{"compound": "Cs2MnSn3O9", "space_group": "P63/mmc, #194", "method": "PBE+U", "formation energy [eV/atom]": -1.90}
{"compound": "KSrHfBiO6", "space_group": "P42/mmc", "method": "LAK", "remark": "doubtful: it includes the strain energy of another functional's geometry", "formation energy [eV/atom]": -2.51}
{"compound": "nickel monosilicide", "space_group": "Pmmn, #59", "method": "GGA-PBEsol", "formation energy [eV/atom]": -0.55, "experiment": "NiSi (Pnma): formation enthalpy -85.3 kJ/mol (298 K)"}
{"compound": "Ir2NiAg2Cu7", "space_group": "Pmm2, #25", "method": "GGA-PBE", "remark": "doubtful: it includes the strain energy of another functional's geometry", "formation energy [eV/atom]": 0.22}